LC-ωPBE-D3(BJ)/SMD//B3LYP-D4 run on aqueous cleavage of the Zn-O bond of Zn(OH)(H2O)2-OZn(OH)(H2O)2 (a cluster model of an oxide of In, Ga, Zn or Sn, such as IGZO or ITO) by acetic acid, plus 3 explicit H2O, etchant conc. 1 M, route beginning with attachment of the incoming group to the metal (remark: this method missed its lab check; includes the metal's uptake of water; the metal may hold too few waters; forms with a further bridge, which can be much lower, were left out) finished: Gibbs energy of the reactant complex relative to the separated reactants (25 °C) = -24.8 kJ/mol, Gibbs energy of the first transition state relative to the separated reactants (Zn-O forms, 25 °C) = -21.9 kJ/mol, Gibbs energy of the intermediate relative to the separated reactants (with the bond whole and a new group other than water on the metal, 25 °C) = -36.2 kJ/mol, Gibbs energy of the second transition state relative to the separated reactants (Zn-O breaks, 25 °C) = -9.6 kJ/mol, Gibbs energy of the product complex relative to the separated reactants (25 °C) = -29.6 kJ/mol